First-principles data

- Ba₂O₉SrTi₃ (No. 65), pressurized to 10 GPa: PW91 electron band mass 0.55 m0
- Ag₆BiSbSe₆ (No. 146), shear strain of +3% between the [112̄0] and [11̄00] directions: PBE (remark: doubtful) electron band mass 0.39 m0